Within hybrid DFT (HSE06), an In vacancy near the In-terminated InP(001)/Al2O3 interface (9.4 Å into the InP from interface 2, the lower cation-terminated (001) face of InP against Al2O3, at a site bonded to 4 P) (remark: one site in one model; a metastable level; the defect moves or rebonds away from this site; this method missed its lab check; includes rebonding) is found to have a vertical charge transition level above the InP VBM (charge -1 → -2) of 2.08 eV, an E(q = -2, geometry of q = -1) − E(q = -2, relaxed geometry) of 1.24 eV, a vertical charge transition level above the InP VBM (charge -2 → -1) of 0.39 eV, an E(q = -1, geometry of q = -2) − E(q = -1, relaxed geometry) of 0.45 eV and an offset ΔQ of the potential energy minima in the configuration coordinate diagram, -1/-2 of 18.2 amu^½ Å.